Computed values

Crystal  Symmetry  System  Theory  Remark  Defect formation energy [eV]
Ga2MgSe2Te2  P1, no. 1  neutral vacancy on the Ga sublattice (site 1 of 2), 35-atom simulation cell, with respect to the elemental phases  r2SCAN+D4  doubtful: it includes the strain energy of another functional's geometry  2.94
GeV6W  Pm-3, no. 200  neutral vacancy on the Ge sublattice, 32-atom simulation cell, with respect to the elemental phases  optPBE-vdW  doubtful: it includes the strain energy of another functional's geometry  4.41
Mg2Pd9Ta  P4/mmm, no. 123  neutral H in an interstitial position, 24-atom simulation cell, with respect to the elemental phases  HSE06  doubtful: it includes the strain energy of another functional's geometry  -0.73
Al4As6GaIn  P3m1, no. 156  neutral vacancy on the As sublattice (site 3 of 6), 48-atom simulation cell, with respect to the elemental phases  mBEEF  doubtful: it includes the strain energy of another functional's geometry  4.55
SrAgAl6  P4/mmm  neutral Ag vacancy, 32-atom cell, from the pure elements  OFR2  doubtful: it includes the strain energy of another functional's geometry  1.25
La3Au3Zn8  P-1  neutral Zn-on-La antisite (17-fold site), 28-atom cell, from the pure elements  r²SCAN  -  2.63
Cd5HgMgTe7  P1, no. 1  neutral antisite Mg on the Cd sublattice (site 2 of 5), 28-atom simulation cell, with respect to the elemental phases  optB88-vdW  doubtful: it includes the strain energy of another functional's geometry  -1.08
Al3Cu2Ru  P4/mmm, no. 123  neutral C in an interstitial position, 24-atom simulation cell, with respect to the elemental phases  r²SCAN  -  2.95
RbSe8Ti5  C2/m, no. 12  neutral vacancy on the Ti sublattice (site 3 of 3), 28-atom simulation cell, with respect to the elemental phases  MACE-MPA-0 (machine-learned potential)  -  2.04
As6Mo3Nb  Cm, no. 8  neutral antisite Nb on the As sublattice (site 6 of 6), 30-atom simulation cell, with respect to the elemental phases  r2SCAN+D3(BJ)-ATM  -  2.22
Al3RuTa2  P63/mmc, no. 194  neutral vacancy on the Ru sublattice, 36-atom simulation cell, with respect to the elemental phases  r²SCAN  -  2.68
WIrRh2  Amm2  neutral Ir-on-W antisite (site 2 of 2), 32-atom cell, from the pure elements  PBEsol  -  1.71